When a (110) film of MgRuGa (about 14 Å thick, with Sn for the outermost Ga) is calculated with HISS, the computed band gap is 0.0 eV. We ran rMS-RPBEl on Nb6Ta3Mo2Ti (No. 71) (remark: doubtful: it includes the strain energy of another functional's geometry) and found that its formation energy referenced to the Immm phases of Nb6Mo5Ti and Nb6Ta5Ti is 4.304 meV per atom. We ran r²SCAN+D3(BJ) on Br substituting for S (site 5 of 5) in Sn4S5SeTe2 (Pm) (1 in 10) and found that its substitutional energy is -0.2 eV. When a neutral Al vacancy in ordered ZrPtGa0.5Al0.5 (No. 187) (supercell size: 36 atoms, reference: pure elements) is calculated with r²SCAN, the E_f is 2.3 eV. When Pd4AgO8 (No. 12) is calculated with MACE-MPA-0 (machine-learned potential), the minimum optical phonon frequency ω_min at the Γ point (imaginary modes negative) is 53.85 cm⁻¹. When Ni2Si3 (No. 116) is calculated with r²SCAN, the average DOS within approximately ±0.4 eV of the Fermi level is 0.362 states/eV per atom. When the (110) surface of Y3AgZn2 (P4/mmm) (7.5 Å film) is calculated with r²SCAN+D3(BJ), the electron work function is 3.5 eV. When a Pt3Ni4(11-20) slab (No. 166) (6.6 Å thick layer) is calculated with MEAM (force field), the surface energy per unit area is 1.9 J/m^2.